r2SCAN run on Ca2MoO5 [C2, No. 5], (100) facet, slab thickness = 4.3 Å finished: ionization energy = 5.09 eV
EV93 run on SnGe4C [Cm, No. 8], (010) facet, slab thickness = 7.6 Å finished: ionization energy = 4.10 eV